DFT results

## monoclinic Y₂BaGe₃O₁₀ (No. 11), at a temperature of 300 K
r²SCAN results
median MFP of heat-carrying phonons: 25 nm
median heat-carrier speed: 2.4 km s⁻¹
median heat-carrier lifetime: 10 ps

## tetragonal Ga₃Ta₅ (No. 140)
r²SCAN results
rms atomic displacement of tantalum per Cartesian direction at 0 K: 0.029 Å
rms atomic displacement of gallium per Cartesian direction at 0 K: 0.037 Å

## MgZnSe2 (Pmc21)
r²SCAN+rVV10 results
vibrational free energy at 50 K: 31 meV atom⁻¹
vibrational free energy at 100 K: 27 meV atom⁻¹
vibrational free energy at 200 K: 7 meV atom⁻¹
vibrational free energy at 298 K: -24 meV atom⁻¹
vibrational free energy at 600 K: -161 meV atom⁻¹
vibrational free energy at 1000 K: -401 meV atom⁻¹

## tetragonal Ni₄Hf₃Sb₄ (No. 121), electrons in the conduction band
r²SCAN + SOC results
remark: The undoped crystal's own electrons and holes change the coefficient by 10 μV/K or more up to 10¹⁸ per cm³ at 600 K and up to 10¹⁹ at 900 K, and the second set's often at heavier doping and lower temperature too. Those values hang on the gap, and on giving electrons and holes the same relaxation time. HSE06 gives these bands a gap of 0.84 eV
Seebeck coefficient at 600 K and a carrier concentration of 1e+18 cm⁻³: -632 μV K⁻¹
Seebeck coefficient at 600 K and a carrier concentration of 1e+19 cm⁻³: -466 μV K⁻¹
Seebeck coefficient at 600 K and a carrier concentration of 1e+20 cm⁻³: -271 μV K⁻¹
Seebeck coefficient at 600 K and a carrier concentration of 1e+21 cm⁻³: -106 μV K⁻¹

## monoclinic Ta₂FeS₆ (No. 8), at a temperature of 600 K
r²SCAN+rVV10 results
force from third-order IFCs as % of that from second-order IFCs at classical thermal displacements: 19
Γ_4ph as a percentage of Γ_total for heat-carrying phonons: 4
wave-like tunneling share of κ_L in percent: 1

## K2S2O5 (P21/m)
r²SCAN results
root-mean-square displacement of potassium atoms along a at 298 K: 0.147 Å
rms vibrational amplitude of K in the b direction at 298 K: 0.143 Å
root mean square atomic displacement (K, ∥ c, 298 K): 0.163 Å
root-mean-square displacement of sulfur atoms along a at 298 K: 0.129 Å
rms vibrational amplitude of S in the b direction at 298 K: 0.142 Å
root mean square atomic displacement (S, ∥ c, 298 K): 0.145 Å

## trigonal TcNa₂F₆ (No. 164)
r²SCAN results
remark: has imaginary modes; without LO-TO splitting
maximum zone-center phonon frequency (no LO-TO splitting): 626 1/cm

## orthorhombic yttrium sesquitelluride (No. 70)
r²SCAN+rVV10 results
average phonon frequency of the Y atoms: 132 1/cm
average phonon frequency of the Te atoms: 100 1/cm

## alpha-MnSe (Fm-3m)
r²SCAN and HSE06 results
high-frequency dielectric constant: 8.06
ionic dielectric constant: 16.2
refractive index: 2.84
Δn: 0.000
below-gap reflectance: 0.230
electronic polarisability: 6.68 Å³ per formula unit
lab value: electronic permittivity = 8 (α, between 0.1 and 1.0 eV, infrared reflectivity dispersion analysis), refractive index = 2.83 (long-wavelength limit, n infinity)

## LaGaIrO6 (P-31c), at 300 K
r²SCAN results
κ_L ∥ a (within one 100 nm grain): 3.0 W m⁻¹ K⁻¹
lattice thermal conductivity κ_L of an individual 100 nm crystallite along the b axis: 3.0 W m⁻¹ K⁻¹
κ_L along c in a single 100 nm grain: 2.5 W m⁻¹ K⁻¹

## Er5Si3 (P63/mcm)
r²SCAN results
bulk resistivity at room temperature: 110.0 μΩ-cm

## MnP-type molybdenum monoarsenide
r²SCAN results
average phonon frequency of the Mo atoms: 184 1/cm
average phonon frequency of the As atoms: 201 1/cm

## orthorhombic magnesium selenate (No. 63), at a temperature of 600 K
r²SCAN results
κ_L ∥ a (within one 100 nm grain): 4.5 W m⁻¹ K⁻¹
lattice thermal conductivity κ_L of an individual 100 nm crystallite along the b axis: 3.1 W m⁻¹ K⁻¹
κ_L along c in a single 100 nm grain: 3.2 W m⁻¹ K⁻¹

## monoclinic SnZnSbP (No. 9)
r²SCAN+rVV10 and r²SCAN results
remark: signs depend on the cell's orientation
e11 component of the piezoelectric stress tensor: -0.10 C m⁻²
e12 component of the piezoelectric stress tensor: -0.04 C m⁻²
e13 component of the piezoelectric stress tensor: -0.04 C m⁻²
e15 component of the piezoelectric stress tensor: 0.07 C m⁻²
e24 component of the piezoelectric stress tensor: -0.06 C m⁻²
e26 component of the piezoelectric stress tensor: 0.03 C m⁻²

## trigonal V₅Tl₃O₁₄ (No. 157)
r²SCAN results
remark: signs depend on the cell's orientation
electronic term of the EO tensor element r51: 3.25 pm/V
electronic term of the EO tensor element r13: 2.37 pm/V
electronic term of the EO tensor element r33: 0.82 pm/V
electronic term of the EO tensor element r11: -0.29 pm/V

## trigonal CdHgTe₂ (No. 156)
HSE results
high-frequency dielectric constant: 8.95
refractive index: 2.99
Δn: 0.050
below-gap reflectance: 0.249
electronic polarisability: 24.1 Å³ per formula unit

## AgIn2F7 (R-3m)
r²SCAN results
highest LO frequency of the IR-active modes: 619 1/cm

## hexagonal NbYN₂ (No. 194)
r²SCAN results
shortest Nb–N distance: 2.26 Å
shortest Y–N distance: 2.35 Å

## rhombohedral Sn₂TeAt₂ (No. 166), at a temperature of 300 K
r²SCAN+rVV10 results
median speed of heat-carrying phonons along the lowest-κ direction: 0.68 km s⁻¹
median heat-carrier lifetime in the least thermally conductive direction: 22 ps

## monoclinic Zn₃TeSe₂ (No. 9), at a temperature of 300 K
r²SCAN+rVV10 results
frequency below which phonons contribute 50% of κ_L in 100 nm grains: 53 1/cm
frequency below which phonons contribute 90% of κ_L in 100 nm grains: 108 1/cm

## epsilon-SnAg₃
PBEsol + SOC results
superconducting Tc (mu* = 0.10): 0.00 K
superconducting Tc (mu* = 0.16): 0.00 K

## orthorhombic Ga₃LaSrO₇ (No. 35)
r²SCAN results
average phonon frequency of the Sr atoms: 127 1/cm
average phonon frequency of the La atoms: 125 1/cm
average phonon frequency of the Ga atoms: 256 1/cm
average phonon frequency of the O atoms: 431 1/cm

## Ca3In2O6 (Pmc21)
r²SCAN results
remark: signs depend on the cell's orientation
electronic term of the EO tensor element r33: -0.21 pm/V
electronic term of the EO tensor element r13: 0.02 pm/V
electronic term of the EO tensor element r23: 0.02 pm/V
electronic term of the EO tensor element r42: 0.02 pm/V
electronic term of the EO tensor element r51: 0.02 pm/V

## rhombohedral ScFeSr₃O₆ (No. 167)
r²SCAN+U and HSE06 results
high-frequency dielectric constant: 3.90
ionic dielectric constant: 14.2
refractive index: 1.98
Δn: 0.135
below-gap reflectance: 0.107
electronic polarisability: 17.7 Å³ per formula unit